Calculated properties

r²SCAN run on Y4C3 in Pm-3m, no spin finished: density = 4.99 g/cc, cohesive energy per atom = 5.86 eV/atom, density of states at the Fermi energy = 0.606 per eV per atom